Simulation summary

| Compound | Case | Functional | Bader net atomic charge on the reacting As atom, transition state [e] | Bader net atomic charge on the reacting C atom, transition state [e] |
|---|---|---|---|---|
| GaAs (111)A (clean, 2x2 reconstruction) | reaction Ga(CH3)3(g) → Ga(CH3)2* + CH3* (dissociative adsorption; Ga(CH3)2 goes to the As atom and CH3 to the Ga atom) at two bonded surface atoms (bare Ga and bare As), 1.66 nm² cell | r2SCAN+rVV10 | -0.78 | -0.50 |